Calculated properties

According to HSE06, nitrogen replacing oxygen neighboring silicon replacing zirconium (N_O–Si_Zr) in m-O₂Zr (charge 0, spin 1/2, on the O site with 4 Zr at a mean 2.21 Å, about C1 symmetry, nucleus: Zr with 6 O at 2.00 to 2.27 Å and 1 N at 2.86 Å, 2.86 Å from the atom with the most spin) (remark: this charge is never the stable one) has a quadrupolar coupling constant of ⁹¹Zr of -55.4 MHz, a η of 0.22, a Voronoi spin population of the atom of 0.004 electrons and a p-projected spin magnetization within the atom's PAW sphere of 0.001 electrons.

At the DD-PBE0 on HSE06 geometries level, scandium replacing hafnium neighboring a vacancy on the oxygen sublattice (Sc_Hf–V_O) in HfO₄Zr in Pc (polar orthorhombic phase, Hf and Zr in alternate (001) planes, charge 0, spin 1/2, on the O site with 2 Hf and 1 Zr at a mean 2.11 Å, about C1 symmetry, nucleus: Zr with 6 O at 2.02 to 2.22 Å, with the most spin) shows a quadrupolar coupling constant of ⁹¹Zr of -60.0 MHz and a Voronoi spin population of the atom of 0.243 electrons.